Crystal, Space group, Case, Theory, Remark, Hole effective mass (harmonic mean over directions) [m0]
Li4In2Al2Se3S5, P1, +1% biaxial strain in the (100) plane, DFT-r2SCAN, doubtful, 0.680
Na2AuGaF6, "C2/m, no. 12", -1% biaxial strain in the (100) plane, DFT-HSE06, doubtful, 5.563
Mg2HfGeO6, R3, -, SCAN, doubtful, 1.653
Sc2S3 (scandium(III) sulfide), "Fddd, no. 70", at 0.5 GPa, r²SCAN+D3(BJ), -, 0.462
Na2ThSb2, P-3m1, +1.5% shear strain between [1-100] and [11-20], DFT-r2SCAN, doubtful, 0.428
In3AlP2Sb2, "P-4m2, no. 115", -, mBEEF, -, 0.113
Mg5ZnSe3Te3, "P3m1, no. 156", -, HLE17, -, 0.576
Cu2MnHfS4, "Fmm2, no. 42", -, mBEEF, doubtful, 1.615
C5FeO5, "C2/c, no. 15", -, r²SCAN+rVV10, doubtful, 5.988
K2CuCl3 (potassium trichlorocuprate(I)), "I4/mmm, no. 139", -, DFT-PBEsol, -, 2.485
Ag2AlGaO4, "P2/m, no. 10", -, TASK, doubtful, 0.809
pyrochlore Sc2Si2O7, Fd-3m, -, DFT (LDA), -, 1.395